DFT results

| formula | system | functional | remark | energy barrier from the adsorbed state [eV] | relative energy of the transition state, with the separated reactants as zero [eV] | reverse activation barrier, E_a,rev [eV] | overall barrier height, max(E_j − E_i) for state j after state i [eV] |
|---|---|---|---|---|---|---|---|
| amorphous SiO2 with 4.1 F per nm² | etch step (*O)2SiF2 + CF3(g) → (*O)SiF2(CF3) + *O• (CF3• breaking the Si-O back bond, from the Si side; once the site has reacted with 1 HF), at a site where one Si atom starts bonded to F at 1.56, F at 1.57, O at 1.60, O at 1.60 Å, 1.45 nm² cell | r2SCAN+rVV10 | this method missed its lab check on barriers; one patch of a glass that a learned potential made; one site of one small amorphous model; semilocal DFT tends to lower or remove radicals' barriers; the surface is metastable, as it has a lower form | 2.60 | 2.32 | 0.10 | 2.60 |